Computed values

compound; symmetry; method; result
BiMoO4; Cmcm, #63; r2SCAN; "crystallographic density Dx 7.54 g/cm3; formation energy with respect to competing phases 8 meV/atom; cohesive energy of the solid 5.04 eV atom⁻¹; density of states at the Fermi energy 0.19 per eV per atom"
Na2ZrS3; C2/m, #12; r2SCAN; "crystallographic density Dx 3.07 g/cm3; formation energy with respect to competing phases -65 meV/atom; cohesive energy of the solid 4.50 eV atom⁻¹"
TlNiS; P4/nmm; r2SCAN; "crystallographic density Dx 7.99 g/cm3; formation energy with respect to competing phases 99 meV/atom; cohesive energy of the solid 3.51 eV atom⁻¹; density of states at the Fermi energy 0.40 per eV per atom"
Ti3AlC; Pm-3m, #221; r2SCAN; "crystallographic density Dx 4.19 g/cm3; formation energy with respect to competing phases -10 meV/atom; cohesive energy of the solid 5.72 eV atom⁻¹; density of states at the Fermi energy 0.53 per eV per atom"
Rb2ZnGeSe4; I-42m, #121; r2SCAN; "crystallographic density Dx 4.55 g/cm3; formation energy with respect to competing phases 24 meV/atom; cohesive energy of the solid 3.08 eV atom⁻¹"
In26AlP27; F-43m, #216; r²SCAN+rVV10; "crystallographic density Dx 4.68 g/cm3; formation energy with respect to competing phases 2 meV/atom; cohesive energy of the solid 3.48 eV atom⁻¹"
Zn3BeSe4; I-42m, #121; r²SCAN+rVV10; "crystallographic density Dx 5.16 g/cm3; formation energy with respect to competing phases 9 meV/atom; cohesive energy of the solid 3.32 eV atom⁻¹"
Zr5Zn4; P63/mcm, #193; r2SCAN; "crystallographic density Dx 6.92 g/cm3; formation energy with respect to competing phases 55 meV/atom; cohesive energy of the solid 4.05 eV atom⁻¹; density of states at the Fermi energy 0.68 per eV per atom"
ZrRu3C; Pm-3m, #221; r2SCAN; "crystallographic density Dx 9.99 g/cm3; formation energy with respect to competing phases 30 meV/atom; cohesive energy of the solid 6.81 eV atom⁻¹; density of states at the Fermi energy 0.27 per eV per atom"
Nb36MnSi23; Pmm2; r2SCAN; "crystallographic density Dx 7.04 g/cm3; formation energy with respect to competing phases 47 meV/atom; cohesive energy of the solid 6.38 eV atom⁻¹; density of states at the Fermi energy 0.58 per eV per atom"
Fe3ZnB2; C2/m, #12; r2SCAN; "crystallographic density Dx 7.31 g/cm3; formation energy with respect to competing phases 42 meV/atom; cohesive energy of the solid 4.81 eV atom⁻¹; density of states at the Fermi energy 0.42 per eV per atom"
LaPd2Ge; Pnma; r2SCAN; "crystallographic density Dx 8.86 g/cm3; formation energy with respect to competing phases 3 meV/atom; cohesive energy of the solid 4.92 eV atom⁻¹; density of states at the Fermi energy 0.40 per eV per atom"
La2Al17; R-3m, #166; r²SCAN+rVV10; "crystallographic density Dx 3.52 g/cm3; formation energy with respect to competing phases 23 meV/atom; cohesive energy of the solid 3.98 eV atom⁻¹; density of states at the Fermi energy 0.48 per eV per atom"
Ba2Zn(PO4)2; P21/c; r2SCAN; "crystallographic density Dx 4.60 g/cm3; formation energy with respect to competing phases 15 meV/atom; cohesive energy of the solid 5.49 eV atom⁻¹"
Ba2CaWO6; I4/m, #87; r2SCAN; "crystallographic density Dx 6.66 g/cm3; formation energy with respect to competing phases -70 meV/atom; cohesive energy of the solid 6.18 eV atom⁻¹"
Co7GeB16O32; C2, #5; r²SCAN+U; "crystallographic density Dx 4.30 g/cm3; formation energy with respect to competing phases 79 meV/atom"
Ba2NiO4; I4/mmm; r2SCAN; "crystallographic density Dx 6.48 g/cm3; formation energy with respect to competing phases 100 meV/atom; cohesive energy of the solid 4.96 eV atom⁻¹; density of states at the Fermi energy 0.65 per eV per atom"
Mn2Pd4AlSn; P4/mmm, #123; r2SCAN; "crystallographic density Dx 9.15 g/cm3; formation energy with respect to competing phases 13 meV/atom; cohesive energy of the solid 4.33 eV atom⁻¹; density of states at the Fermi energy 0.30 per eV per atom"
Mn2Ni; Immm, #71; r²SCAN+rVV10; "crystallographic density Dx 7.25 g/cm3; formation energy with respect to competing phases 1 meV/atom; cohesive energy of the solid 4.14 eV atom⁻¹; density of states at the Fermi energy 0.54 per eV per atom"
CaPt3As; P4/nmm, #129; r2SCAN; "crystallographic density Dx 12.57 g/cm3; formation energy with respect to competing phases 18 meV/atom; cohesive energy of the solid 5.20 eV atom⁻¹; density of states at the Fermi energy 0.56 per eV per atom"
Zn2NiSeO6; C2/c; r²SCAN+U; "crystallographic density Dx 5.75 g/cm3; formation energy with respect to competing phases 35 meV/atom"
Bi3TeS2; P-3m1, #164; r²SCAN+D4; "crystallographic density Dx 7.52 g/cm3; formation energy with respect to competing phases 25 meV/atom; density of states at the Fermi energy 0.07 per eV per atom"
L12 TaRh3; Pm-3m; r2SCAN; "crystallographic density Dx 14.10 g/cm3; formation energy with respect to competing phases -104 meV/atom; cohesive energy of the solid 6.72 eV atom⁻¹; density of states at the Fermi energy 0.47 per eV per atom"
Tl4Au6Se5; P-62c, #190; r2SCAN; "crystallographic density Dx 9.47 g/cm3; formation energy with respect to competing phases 45 meV/atom; cohesive energy of the solid 3.03 eV atom⁻¹"